Calculated properties

CuSc2(P2O7)2 (space group P21/c) by r2SCAN meta-GGA -> elastic constant (C46) 8.1 GPa
PtAuF6 (space group P-1) by r2SCAN meta-GGA -> elastic constant (C24) -4.2 GPa, elastic constant (C25) 5.5 GPa, elastic constant (C26) 4.1 GPa, elastic constant (C34) 8.7 GPa, elastic constant (C35) 2.8 GPa, elastic constant (C36) 2.3 GPa
Ba$_2$Pd$_4$Ga$_3$Si (space group P$\bar{4}$m2, tetragonal) by r2SCAN meta-GGA -> elastic constant (C11) 111 GPa, elastic constant (C12) 55.9 GPa, elastic constant (C13) 57.4 GPa, elastic constant (C33) 74.7 GPa, elastic constant (C44) 31.8 GPa, elastic constant (C66) 3.7 GPa
V$_3$W (space group Fm$\bar{3}$m, cubic) by r2SCAN meta-GGA -> elastic constant (C11) 300 GPa, elastic constant (C12) 134 GPa, elastic constant (C44) 44.5 GPa
CaCF (space group C2/m, monoclinic) by r2SCAN meta-GGA -> elastic constant (C46) 16.6 GPa
Ca$_8$Mg$_2$Ag (space group C2/m, monoclinic) by r2SCAN meta-GGA -> elastic constant (C46) 2.0 GPa
C$_2$N$_3$S$_3$ (space group P2$_1$/c, monoclinic) by r²SCAN+rVV10 -> elastic constant (C44) 4.3 GPa, elastic constant (C55) 14.2 GPa, elastic constant (C66) 7.9 GPa, elastic constant (C15) -5.9 GPa, elastic constant (C25) 3.8 GPa, elastic constant (C35) -1.7 GPa
CoAu$_4$Zn$_5$ (space group P4/mmm, tetragonal) by r2SCAN meta-GGA -> elastic constant (C11) 146 GPa, elastic constant (C12) 131 GPa, elastic constant (C13) 126 GPa, elastic constant (C33) 159 GPa, elastic constant (C44) 59.3 GPa, elastic constant (C66) 66.4 GPa
Sn2P2S6 (space group Pc) by r2SCAN meta-GGA -> elastic constant (C46) 0.7 GPa
CaGaGe3 (space group P21/m) by r2SCAN meta-GGA -> elastic constant (C11) 97.7 GPa, elastic constant (C12) 23.5 GPa, elastic constant (C13) 23.6 GPa, elastic constant (C22) 137 GPa, elastic constant (C23) 46.3 GPa, elastic constant (C33) 103 GPa
Sc$_5$Ir$_6$Al (space group Immm, orthorhombic) by r2SCAN meta-GGA -> elastic constant (C44) 98.8 GPa, elastic constant (C55) 83.4 GPa, elastic constant (C66) 97.7 GPa
YPdGa2Al4 (space group P4/mmm) by r2SCAN meta-GGA -> elastic constant (C11) 172 GPa, elastic constant (C12) 45.3 GPa, elastic constant (C13) 79.5 GPa, elastic constant (C33) 145 GPa, elastic constant (C44) 66.3 GPa, elastic constant (C66) 48.0 GPa